Calculated properties

When orthorhombic LaNi₆Zn₆ (space group Immm) is calculated with r2SCAN, the compression modulus is 132 GPa.